DFT results

Task: estimate the rev-vdW-DF2//r²SCAN+rVV10 result for trihydrido(trimethylamine)aluminium adsorbed on a full inhibitor layer of butanethiol (bound by BuSH → C4H9S* + ½ H2; 5.6 per nm²) on clean TiN(100) surface (1.78 nm² cell) (remark: not checked against measurements; the reference layer relaxed to a lower form).
Answer: molecular E_ads, negative for exothermic adsorption -0.26 eV

Q: What does HSE06-D3(BJ)//r²SCAN+rVV10 give for H2 adsorbed on methylated amorphous SiO2 (a model of SiOCH), with 2.8 Si-CH3 and 1.4 OH per nm², carrying the product of O-H* + Mo(MeCp)(CO)2(NO) → O-Mo(CO)2(NO)* + MeCpH (1.45 nm² cell) (remark: not checked against measurements; one patch of a glass that a learned potential made; the slab may have a lower form)?
A: The molecular E_ads, negative for exothermic adsorption is -0.04 eV.

Q: What does ωB97M-V//r²SCAN+rVV10 give for tris(methylcyclopentadienyl)yttrium adsorbed on a full inhibitor layer of (dimethylamino)trimethylsilane (bound by SiMe3(NMe2) + H* → SiC3H9* + C2H7N; 2.5 per nm²) on amorphous HfO2 with 6.7 OH per nm² (1.19 nm² cell) (remark: not checked against measurements; one patch of a glass that a learned potential made)?
A: The molecular E_ads, negative for exothermic adsorption is -1.08 eV.

Task: estimate the r²SCAN+rVV10 result for tetraisopropoxohafnium adsorbed on a full inhibitor layer of aniline (bound by aniline → C6H6N* + ½ H2; 2.7 per nm²), less one molecule per cell, on W (110), bare (1.48 nm² cell) (remark: not checked against measurements).
Answer: molecular E_ads, negative for exothermic adsorption -1.47 eV

Task: estimate the rev-vdW-DF2//r²SCAN+rVV10 result for tricarbonyl(trimethylenemethane)ruthenium adsorbed on a full inhibitor layer of butanoic acid (bound by nPrCOOH → C4H7O2* + ½ H2; 6.3 per nm²) on Ru (0001), bare (1.57 nm² cell) (remark: not checked against measurements).
Answer: molecular E_ads, negative for exothermic adsorption -0.29 eV